crystal; system; functional; remark; EA_ad [eV]; vertical detachment energy of the anion [eV]
gaseous GeH3F; name: fluorogermane; CCSD(T)//ωB97X-D3(BJ); "not checked against measurements; the ion is at best metastable"; -0.52; 1.38
gaseous Ta(OEt)3; name: triethoxotantalum; r2SCAN-D4//ωB97X-D3(BJ); "not checked against measurements; the ion is at best metastable"; -0.27; 0.38